First-principles data

crystal & functional & remark & result \\
\hline
a single Ru adatom at a B step (with a triangular microfacet) of Os(0001) & transition-state theory on PBEsol with r²SCAN+rVV10's prefactor & the same calculation in r2SCAN+rVV10 missed its lab check on barriers; functionals disagree on its spin & terrace site-to-site jump frequency per path at 25 °C 4.8 s⁻¹; terrace site-to-site jump frequency per path at 100 °C 1100 s⁻¹; terrace site-to-site jump frequency per path at 250 °C 580000 s⁻¹; terrace site-to-site jump frequency per path at 400 °C 1.8e+07 s⁻¹ \\
single Ni atom adsorbed at the B step edge (triangular microfacet) of Rh(111) & transition-state theory on RPBE with PBEsol's prefactor & the same calculation in r2SCAN+rVV10 missed its lab check on barriers; only a scale, as the barrier is under 3 kT & terrace site-to-site jump frequency per path at 400 °C 1.6e+11 s⁻¹ \\
single Mo atom adsorbed at an A-type, square-microfaceted step of Au(111) & transition-state theory on RPBE with r²SCAN+rVV10's prefactor & the same calculation in r2SCAN+rVV10 missed its lab check on barriers; the adatom is metastable, as it's lower once it enters or rearranges the surface & terrace site-to-site jump frequency per path at 25 °C 1.8e+10 s⁻¹; terrace site-to-site jump frequency per path at 100 °C 4.2e+10 s⁻¹ \\
single tantalum adatom at a close-packed step of Nb(110) & transition-state theory on r²SCAN+rVV10 with PBEsol's prefactor & this method missed its lab check on barriers; the program warned about an electronic state; the slab's magnetism may be an artefact & terrace site-to-site jump frequency per path at 25 °C 1.3e+06 s⁻¹; terrace site-to-site jump frequency per path at 100 °C 2e+07 s⁻¹; terrace site-to-site jump frequency per path at 250 °C 4.7e+08 s⁻¹; terrace site-to-site jump frequency per path at 400 °C 2.7e+09 s⁻¹ \\
single Sb atom adsorbed at an A-type, square-microfaceted step of Pt(111) & transition-state theory on PBEsol & the same calculation in r2SCAN+rVV10 missed its lab check on barriers & terrace site-to-site jump frequency per path at 25 °C 6e+07 s⁻¹; terrace site-to-site jump frequency per path at 100 °C 5.1e+08 s⁻¹; terrace site-to-site jump frequency per path at 250 °C 5.7e+09 s⁻¹; terrace site-to-site jump frequency per path at 400 °C 2.2e+10 s⁻¹ \\
single Pt atom adsorbed at an A-type, square-microfaceted step of Ni(111) & transition-state theory on RPBE & the same calculation in r2SCAN+rVV10 missed its lab check on barriers; only a scale, as the barrier is under 3 kT & terrace site-to-site jump frequency per path at 100 °C 1.1e+11 s⁻¹; terrace site-to-site jump frequency per path at 250 °C 2.3e+11 s⁻¹; terrace site-to-site jump frequency per path at 400 °C 3.5e+11 s⁻¹ \\
single Ir atom adsorbed at the B step edge (triangular microfacet) of Zr(0001) & transition-state theory on RPBE with PBEsol's prefactor & the same calculation in r2SCAN+rVV10 missed its lab check on barriers; the program warned about an electronic state; the slab's magnetism may be an artefact & terrace site-to-site jump frequency per path at 25 °C 3.6e+06 s⁻¹; terrace site-to-site jump frequency per path at 100 °C 5.5e+07 s⁻¹; terrace site-to-site jump frequency per path at 250 °C 1.2e+09 s⁻¹; terrace site-to-site jump frequency per path at 400 °C 6.9e+09 s⁻¹ \\
single Al atom adsorbed at an A-type, square-microfaceted step of Zn(0001) & transition-state theory on RPBE with r²SCAN+rVV10's prefactor & the same calculation in r2SCAN+rVV10 missed its lab check on barriers; the adatom is metastable, as it's lower once it enters or rearranges the surface; only a scale, as the barrier is under 3 kT & terrace site-to-site jump frequency per path at 25 °C 2.3e+12 s⁻¹; terrace site-to-site jump frequency per path at 100 °C 2.4e+12 s⁻¹; terrace site-to-site jump frequency per path at 250 °C 2.4e+12 s⁻¹; terrace site-to-site jump frequency per path at 400 °C 2.5e+12 s⁻¹ \\